First-principles data

HSE06 on r²SCAN geometries predicts that an O atom (bonded to 2 In, 1 Ga and 1 Zn; 3.22 Å from the defect) at an O vacancy holding two H (charge +2; as one H on metal and a hydroxyl; the missing O was bonded to 3 In and 1 Zn; nearest metals In at 2.1 Å, In at 2.2 Å, Zn at 2.7 Å, In at 2.7 Å and Zn at 2.9 Å) in amorphous phase of In-Ga-Zn-O with 3:1:1 cation stoichiometry (remark: such values missed their lab check; a learned potential made the glass) has a NQCC C_Q for ¹⁷O of -2.16 MHz. HSE06 on r²SCAN geometries predicts that an O atom (neighbours Ga at 1.96 Å (which has 5 O), In at 2.11 Å (6 O), In at 2.19 Å (6 O), In at 2.27 Å (5 O); 2.09 Å from the defect) at an O vacancy (charge 0; the missing O was bonded to 2 In and 2 Ga; nearest metals Ga at 1.3 Å, In at 1.9 Å, In at 2.2 Å, Ga at 2.6 Å and Ga at 3.6 Å) in non-crystalline In-Ga oxide of metal composition In:Ga = 1:1 (remark: such values missed their lab check; a learned potential made the glass; the sign means little, as η is near 1) has a NQCC C_Q for ¹⁷O of -3.22 MHz and a quadrupole asymmetry parameter η of 0.90. LAK on r²SCAN geometries predicts that an O atom (bonded to 1 Ga and 3 Zn; 2.79 Å from the defect) at interstitial H (charge -1; as H on metal; nearest metals Zn at 1.6 Å, Zn at 1.8 Å, Zn at 2.6 Å, Ga at 2.9 Å and Ga at 3.4 Å) in amorphous phase of In-Ga-Zn-O with 1:3:6 cation stoichiometry (remark: such values missed their lab check; a learned potential made the glass; usually not the lowest form at this charge; includes a lasting rearrangement of the glass) has a NQCC C_Q for ¹⁷O of 3.65 MHz. LAK on r²SCAN geometries predicts that an O atom (bonded to 2 Ga and 1 Zn; 2.97 Å from the defect) at interstitial H (charge -1; as H on metal; nearest metals Zn at 1.6 Å, Zn at 1.7 Å, Ga at 2.8 Å, Ga at 3.3 Å and Zn at 3.4 Å) in non-crystalline Ga-Zn oxide of metal composition Ga:Zn = 1:1 (remark: such values missed their lab check; a learned potential made the glass; usually not the lowest form at this charge; includes a lasting rearrangement of the glass) has a NQCC C_Q for ¹⁷O of 5.42 MHz. DFT-r2SCAN predicts that an O atom (bonded to 3 Ga; 2.72 Å from the defect) at interstitial H (charge -1; as H on metal; nearest metals Ga at 1.5 Å, Ga at 2.2 Å, Ga at 2.7 Å, Ga at 2.8 Å and Ga at 2.9 Å) in amorphous form of Ga₂O₃ (remark: such values missed their lab check; a learned potential made the glass; usually not the lowest form at this charge) has a NQCC C_Q for ¹⁷O of 6.39 MHz and a quadrupole asymmetry parameter η of 0.25. HSE06 on r²SCAN geometries gives an O atom (bonded to 1 In, 1 Ga and 1 Zn; 2.87 Å from the defect) at interstitial H (charge -1; as a hydroxyl; nearest metals Ga at 2.3 Å, Zn at 2.4 Å, In at 2.9 Å, Zn at 3.1 Å and In at 3.3 Å) in amorphous phase of In-Ga-Zn-O with 2:1:2 cation stoichiometry (remark: such values missed their lab check; a learned potential made the glass; the structure isn't a minimum in HSE06; metals trap two of the electrons, and in HSE06 such forms are almost never as stable as charge +1; includes a lasting rearrangement of the glass) a NQCC C_Q for ¹⁷O of 5.10 MHz. HSE06 on r²SCAN geometries predicts that an O atom (bonded to 1 Ga and 2 Zn at 1.80 to 1.92 Å) in amorphous Ga-Zn oxide (Ga:Zn = 2:1) (defect-free, quenched sample 6) (remark: such values missed their lab check; a learned potential made the glass) has a NQCC C_Q for ¹⁷O of 5.91 MHz. DFT-r2SCAN gives an O atom (bonded to 4 Zn; 3.35 Å from the defect) at an O vacancy (charge +2; the missing O was bonded to 1 In and 3 Zn; nearest metals Zn at 2.4 Å, Zn at 2.5 Å, Zn at 2.7 Å, Zn at 3.1 Å and In at 3.1 Å) in amorphous In-Zn oxide (In:Zn = 1:5) (remark: such values missed their lab check; a learned potential made the glass; includes a lasting rearrangement of the glass) a NQCC C_Q for ¹⁷O of 2.36 MHz and a quadrupole asymmetry parameter η of 0.81. DFT-r2SCAN gives an O atom (bonded to 4 In at 2.18 to 2.38 Å) in non-crystalline In-Ga oxide of metal composition In:Ga = 2:1 (defect-free quenched configuration #4) (remark: such values missed their lab check; a learned potential made the glass) a NQCC C_Q for ¹⁷O of -3.04 MHz and a quadrupole asymmetry parameter η of 0.66. LAK on r²SCAN geometries gives an O atom (bonded to 3 In and 1 Zn; 2.90 Å from the defect) at an O vacancy (charge 0; the missing O was bonded to 3 In; nearest metals In at 1.7 Å, In at 2.1 Å, In at 3.4 Å, In at 3.6 Å and In at 3.8 Å) in non-crystalline In-Zn oxide of metal composition In:Zn = 2:1 (remark: such values missed their lab check; a learned potential made the glass; it may ionize in a larger cell) a NQCC C_Q for ¹⁷O of 2.75 MHz. DFT-r2SCAN gives an O atom (bonded to 1 In, 1 Ga and 1 Zn; 3.65 Å from the defect) at an O vacancy (charge +2; the missing O was bonded to 1 Ga and 3 Zn; nearest metals Zn at 2.1 Å, Zn at 2.3 Å, Ga at 2.9 Å, Zn at 2.9 Å and Zn at 3.4 Å) in amorphous phase of In-Ga-Zn-O with 1:1:2 cation stoichiometry (remark: such values missed their lab check; a learned potential made the glass) a NQCC C_Q for ¹⁷O of -4.79 MHz and a quadrupole asymmetry parameter η of 0.73. HSE06 on r²SCAN geometries predicts that an O atom (bonded to 1 In, 2 Ga and 1 Zn; 3.80 Å from the defect) at interstitial H (charge +1; as a hydroxyl; nearest metals Ga at 2.4 Å, Ga at 2.5 Å, Ga at 2.5 Å, Zn at 2.6 Å and In at 3.1 Å) in amorphous phase of In-Ga-Zn-O with 1:3:2 cation stoichiometry (remark: such values missed their lab check; a learned potential made the glass) has a NQCC C_Q for ¹⁷O of -2.60 MHz. DFT-r2SCAN predicts that an O atom (bonded to 1 In and 3 Zn; 2.79 Å from the defect) at an O vacancy (charge +2; the missing O was bonded to 2 In and 2 Zn; nearest metals Zn at 2.1 Å, Zn at 2.2 Å, In at 2.3 Å, In at 2.8 Å and In at 3.3 Å) in non-crystalline In-Zn oxide of metal composition In:Zn = 1:1 (remark: such values missed their lab check; a learned potential made the glass) has a NQCC C_Q for ¹⁷O of 1.66 MHz and a quadrupole asymmetry parameter η of 0.61. HSE06 on r²SCAN geometries gives an O atom (bonded to 4 In; 3.68 Å from the defect) at an O vacancy holding one H (charge -1; as H on metal; the missing O was bonded to 2 In and 2 Zn; nearest metals In at 1.7 Å, Zn at 1.9 Å, In at 2.1 Å, Zn at 2.4 Å and Ga at 3.4 Å) in amorphous InGaZnO₄ cooled from the melt at 3 K/ps (remark: such values missed their lab check; a learned potential made the glass; it may ionize in a larger cell; metals trap two of the electrons, and in HSE06 such forms are almost never as stable as charge +1; the sign means little, as η is near 1) a NQCC C_Q for ¹⁷O of 1.61 MHz. LAK on r²SCAN geometries predicts that an O atom (bonded to 2 Ga and 1 Zn; 3.89 Å from the defect) at an O vacancy holding one H (charge +1; as H on metal; the missing O was bonded to 2 In, 1 Ga and 1 Zn; nearest metals Zn at 2.0 Å, In at 2.2 Å, In at 2.3 Å, Ga at 2.5 Å and In at 3.3 Å) in amorphous phase of In-Ga-Zn-O with 1:2:1 cation stoichiometry (remark: such values missed their lab check; a learned potential made the glass) has a NQCC C_Q for ¹⁷O of 4.50 MHz. DFT-r2SCAN predicts that an O atom (bonded to 4 In; 2.93 Å from the defect) at interstitial H (charge -1; as a hydroxyl; nearest metals Zn at 2.5 Å, In at 2.6 Å, In at 2.9 Å, In at 2.9 Å and In at 3.0 Å) in non-crystalline In-Zn oxide of metal composition In:Zn = 5:1 (remark: such values missed their lab check; a learned potential made the glass; it may ionize in a larger cell; metals trap two of the electrons, and in HSE06 such forms are almost never as stable as charge +1) has a NQCC C_Q for ¹⁷O of -2.09 MHz and a quadrupole asymmetry parameter η of 0.48. HSE06 on r²SCAN geometries predicts that an O atom (bonded to 1 In and 2 Ga at 1.81 to 2.21 Å) in non-crystalline In-Ga oxide of metal composition In:Ga = 1:2 (defect-free quenched configuration #3) (remark: such values missed their lab check; a learned potential made the glass) has a NQCC C_Q for ¹⁷O of -4.87 MHz. HSE06 on r²SCAN geometries predicts that an O atom (bonded to 3 Ga at 1.86 to 2.24 Å) in non-crystalline In-Ga oxide of metal composition In:Ga = 1:5 (defect-free quenched configuration #8) (remark: such values missed their lab check; a learned potential made the glass) has a NQCC C_Q for ¹⁷O of 5.95 MHz. DFT-r2SCAN predicts that an O atom (bonded to 1 In and 2 Ga at 1.87 to 2.21 Å) in amorphous In-Ga-Zn oxide (In:Ga:Zn = 3:2:1) (defect-free, quenched sample 7) (remark: such values missed their lab check; a learned potential made the glass) has a NQCC C_Q for ¹⁷O of 5.68 MHz and a quadrupole asymmetry parameter η of 0.69. LAK on r²SCAN geometries predicts that an O atom (bonded to 2 In and 2 Zn; 2.98 Å from the defect) at interstitial H (charge -1; as H on metal; nearest metals Zn at 1.6 Å, In at 1.8 Å, Zn at 2.4 Å, Zn at 2.9 Å and Zn at 3.1 Å) in non-crystalline In-Zn oxide of metal composition In:Zn = 1:2 (remark: such values missed their lab check; a learned potential made the glass; usually not the lowest form at this charge) has a NQCC C_Q for ¹⁷O of 2.40 MHz. DFT-r2SCAN gives an O atom (bonded to 3 Ga at 1.83 to 2.26 Å) in amorphous phase of In-Ga-Zn-O with 1:4:1 cation stoichiometry (defect-free quenched configuration #8) (remark: such values missed their lab check; a learned potential made the glass) a NQCC C_Q for ¹⁷O of 6.70 MHz and a quadrupole asymmetry parameter η of 0.34. LAK on r²SCAN geometries predicts that an O atom (bonded to 1 In, 1 Ga and 1 Zn; 3.58 Å from the defect) at an O vacancy holding two H (charge +2; as one H on metal and a hydroxyl; the missing O was bonded to 1 In and 2 Ga; nearest metals Ga at 1.8 Å, In at 2.2 Å, Ga at 2.5 Å, Ga at 3.4 Å and Ga at 3.8 Å) in amorphous phase of In-Ga-Zn-O with 2:3:1 cation stoichiometry (remark: such values missed their lab check; a learned potential made the glass) has a NQCC C_Q for ¹⁷O of 5.49 MHz. LAK on r²SCAN geometries predicts that an O atom (bonded to 1 Ga and 3 Zn; 3.49 Å from the defect) at an O vacancy holding one H (charge -1; as H on metal; the missing O was bonded to 4 Zn; nearest metals Zn at 1.6 Å, Zn at 1.7 Å, Zn at 1.7 Å, Zn at 2.2 Å and Zn at 3.5 Å) in non-crystalline Ga-Zn oxide of metal composition Ga:Zn = 1:5 (remark: such values missed their lab check; a learned potential made the glass; metals trap two of the electrons, and in HSE06 such forms are almost never as stable as charge +1) has a NQCC C_Q for ¹⁷O of -2.73 MHz. LAK on r²SCAN geometries gives an O atom (bonded to 2 In and 2 Zn; 2.79 Å from the defect) at an O vacancy holding one H (charge -1; as H on metal; the missing O was bonded to 2 In, 1 Ga and 1 Zn; nearest metals In at 2.0 Å, In at 2.2 Å, Zn at 2.5 Å, Ga at 3.0 Å and Zn at 3.1 Å) in amorphous phase of In-Ga-Zn-O with 2:1:3 cation stoichiometry (remark: such values missed their lab check; a learned potential made the glass; metals trap two of the electrons, and in HSE06 such forms are almost never as stable as charge +1; the sign means little, as η is near 1) a NQCC C_Q for ¹⁷O of -1.86 MHz.